Computed values

formula, symmetry, functional, computed electronic band gap [eV]
Ag₂Cr₃NbS₈, P222₁, HSE06, 0.7
Sc₁₂Co₅Ga, Immm, r²SCAN, 0.0
C₁₄H₁₆N₁₄Zn, C2/m, r2SCAN+rVV10, 3.7
clinopyroxene CaFeGe₂O₆, -, HSE06, 2.0